crystal  symmetry  functional  shear modulus G [GPa]  E-modulus [GPa]
Chevrel-phase Mo3Se4  -  r²SCAN  21  51
FeIrO4  I4_1md  r2SCAN+U  89  236
defect chalcopyrite Al2HgS4  -  r²SCAN  23  59
V7Co  Im-3m  r²SCAN  26  76
Se3TeZn4  I-42m  r²SCAN  29  74
GeMgO8P2  C2/m  r²SCAN  79  187
O3YZr  C2  r²SCAN  81  209
full-Heusler Co2FeGe  -  r²SCAN  102  265